Simulation summary

Task: estimate the SevenNet-l3i5 (machine-learned potential) result for PtAu5 (Cmmm) (-2.4% (100) biaxial strain) (remark: without LO-TO splitting).
Answer: top optical phonon 133 cm-1

Q: What does DFT (PBEsol) give for NaLi2N (I-4m2) (remark: doubtful; without LO-TO splitting)?
A: The top optical phonon is 689 cm-1.